Calculated properties

[DFT-LDA] (0 0 1) rock-salt rubidium chloride surface (Fm-3m, cubic), t_film = 13.4 Å: IP = 6.23 eV
[HSE06@PBE] (1 0 0) Ga5P2As3 surface (Imm2, orthorhombic), t_film = 3.9 Å: IP = 5.77 eV